the spin-polarised Bethe-Salpeter equation (on G0W0's levels from HSE06) run on lithium titanium vanadium oxide Li2TiVO5 (P4/nmm) finished: lowest d-d exciton energy (BSE) = 1.20 eV
the spin-polarised Bethe-Salpeter equation (on G0W0's levels from HSE06) run on NiTiTeO6 (P4_2nm) finished: lowest d-d exciton energy (BSE) = 0.86 eV
the spin-polarised Bethe-Salpeter equation (on G0W0's levels from HSE06) run on orthorhombic CrVO4 (Cmcm) finished: lowest d-d exciton energy (BSE) = 1.96 eV
the spin-polarised Bethe-Salpeter equation (on G0W0's levels from HSE06) run on strontium vanadium oxide SrV4O9 (P4/n) finished: lowest d-d exciton energy (BSE) = 1.44 eV